Simulation summary

gas-phase dissociative electron attachment e⁻ + GeH2Et → GeHEt + H⁻ by CCSD(T)//ωB97X-D3(BJ) (remark: not checked against measurements) -> 0 K thermochemical threshold energy 1.67 eV
gas-phase dissociative ionization e⁻ + HfCl(NMe2)2 → Hf(NMe2)2⁺ + Cl + 2 e⁻ by PBE0-D3(BJ)//ωB97X-D3(BJ) (remark: not checked against measurements) -> 0 K thermochemical threshold energy 10.92 eV
electron-impact ion-pair formation from gas-phase Al(O₂CH)₃ yielding Al(O₂CH)₂⁺ and O₂CH⁻ by ωB97M-V//ωB97X-D3(BJ) (remark: not checked against measurements) -> 0 K thermochemical threshold energy 8.62 eV
the gas-phase dissociative electron attachment e⁻ + POCl2 → POCl⁻ + Cl by ωB97M-V//ωB97X-D3(BJ) (remark: not checked against measurements) -> 0 K thermochemical threshold energy 0.28 eV
gas-phase dissociative electron attachment e⁻ + GeMe3(NH2) → GeMe2(NH2)⁻ + CH3 by r2SCAN-D4//ωB97X-D3(BJ) (remark: not checked against measurements) -> 0 K thermochemical threshold energy 1.91 eV
gas-phase dissociative electron attachment e⁻ + TeCl(SMe) → Te(SMe) + Cl⁻ by PBE0-D3(BJ)//ωB97X-D3(BJ) (remark: not checked against measurements) -> 0 K thermochemical threshold energy -0.90 eV
reaction CH₂FCH₂F(g) + e⁻ → CH₂FCHF(g) + H⁻(g), parent molecule: 1,2-difluoroethane by PBE0-D3(BJ)//ωB97X-D3(BJ) (remark: not checked against measurements) -> 0 K thermochemical threshold energy 3.43 eV
dissociative electron ionisation of an isolated MoF₅ molecule giving neutral MoF₄, F⁺ and 2 outgoing electrons by CCSD(T)//ωB97X-D3(BJ) (remark: not checked against measurements; some of this molecule's thresholds have a large triples correction) -> 0 K thermochemical threshold energy 21.34 eV
gas-phase ion-pair formation e⁻ + Si(OtBu)3 → Si(OtBu)2⁺ + OtBu⁻ + e⁻ by r2SCAN-D4//ωB97X-D3(BJ) (remark: not checked against measurements) -> 0 K thermochemical threshold energy 8.93 eV
gas-phase dissociative ionization e⁻ + SnMe3(SiH3) → SnMe2(SiH3)⁺ + CH3 + 2 e⁻ by PBE0-D3(BJ)//ωB97X-D3(BJ) (remark: not checked against measurements) -> 0 K thermochemical threshold energy 9.23 eV
reaction SiClBrI₂(g) + e⁻ → SiClI₂⁻(g) + Br(g) by r2SCAN-D4//ωB97X-D3(BJ) (remark: not checked against measurements) -> 0 K thermochemical threshold energy 0.61 eV
dissociative electron ionisation of an isolated SiH(NiPr₂) molecule giving neutral Si(NiPr₂), H⁺ and 2 outgoing electrons by PBE0-D3(BJ)//ωB97X-D3(BJ) (remark: not checked against measurements) -> 0 K thermochemical threshold energy 16.69 eV
the gas-phase dissociative electron attachment e⁻ + ZrF(OH)3 → Zr(OH)3 + F⁻ by ωB97M-V//ωB97X-D3(BJ) (remark: not checked against measurements) -> 0 K thermochemical threshold energy 3.36 eV
the gas-phase ion-pair formation e⁻ + InEt2(hmds) → InEt2⁺ + hmds⁻ + e⁻, hmds: bis(trimethylsilyl)amido by r2SCAN-D4//ωB97X-D3(BJ) (remark: not checked against measurements) -> 0 K thermochemical threshold energy 6.65 eV
the gas-phase ion-pair formation e⁻ + FeH(CO) → FeH⁻ + CO⁺ + e⁻ by ωB97M-V//ωB97X-D3(BJ) (remark: not checked against measurements) -> 0 K thermochemical threshold energy 14.64 eV
gas-phase CO⁺ formation via e⁻ + Mo(CO)₂(NO) → Mo(CO)(NO) + CO⁺ + 2e⁻ by ωB97M-V//ωB97X-D3(BJ) (remark: not checked against measurements; a ground state's spin is unsure) -> 0 K thermochemical threshold energy 15.70 eV
electron-induced ion-pair dissociation of gaseous InOI into I⁻ and a weakly bound InO⁺ complex by B2GP-PLYP-D3(BJ)//ωB97X-D3(BJ) (remark: not checked against measurements) -> 0 K thermochemical threshold energy 8.28 eV
the gas-phase dissociative electron attachment e⁻ + FeBr2(CO)2 → FeBr2(CO)⁻ + CO by r2SCAN-D4//ωB97X-D3(BJ) (remark: not checked against measurements) -> 0 K thermochemical threshold energy -2.09 eV
reaction InCl(NH₃)(g) + e⁻ → In(NH₃)⁺(g) + Cl⁻(g) + e⁻ by ωB97M-V//ωB97X-D3(BJ) (remark: not checked against measurements) -> 0 K thermochemical threshold energy 5.91 eV
reaction GaH₃(NH₃)(g) + e⁻ → GaH₂(NH₃)(g) + H⁻(g) by ωB97M-V//ωB97X-D3(BJ) (remark: not checked against measurements) -> 0 K thermochemical threshold energy 2.78 eV
gas-phase dissociative ionization e⁻ + Rh(C5Me5)(cod) → Rh(C5Me5)⁺ + cod + 2 e⁻, cod: 1,5-cyclooctadiene by PBE0-D3(BJ)//ωB97X-D3(BJ) (remark: not checked against measurements) -> 0 K thermochemical threshold energy 9.34 eV
gas-phase dipolar dissociation e⁻ + Ga(SH) → Ga⁺ + SH⁻ + e⁻ by CCSD(T)//ωB97X-D3(BJ) (remark: not checked against measurements) -> 0 K thermochemical threshold energy 7.26 eV
gas-phase ion-pair formation e⁻ + BH2Me → BH2⁺ + CH3⁻ + e⁻ by ωB97M-V//ωB97X-D3(BJ) (remark: not checked against measurements) -> 0 K thermochemical threshold energy 12.68 eV
gas-phase dissociative ionization e⁻ + AlMe3(NCMe) → AlMe2(NCMe)⁺ + CH3 + 2 e⁻, NCMe: acetonitrile by B2GP-PLYP-D3(BJ)//ωB97X-D3(BJ) (remark: not checked against measurements) -> 0 K thermochemical threshold energy 8.10 eV